DFT results

## bismuth molybdenum oxide Bi$_6$MoO$_{12}$ (R$\bar{3}$)
HSE results
computed band gap: 2.68 eV